bare (0001)-oriented ruthenium surface, surface Ru atom (bonded to 9 Ru, and to C of the adsorbate; 0.1 Å above the adsorbate-free surface's top heavy atom; one of 3 alike) beside intact adsorbed CF, θ = 0.99 nm⁻² | r2SCAN ΔSCF on r2SCAN+rVV10 geometries (remark: its lab check passed, but had no case like this) | core-level Ru 3d5/2 binding energy (from the Fermi level, calibrated to one measured line) 279.73 eV | core-level Ru 3d5/2 binding-energy shift (relative to the substrate's own line) -0.26 eV | initial-state part of the Ru 3d5/2 shift (relative to the substrate's own line) -0.24 eV | final-state (screening) part of the Ru 3d5/2 shift (relative to the substrate's own line) -0.02 eV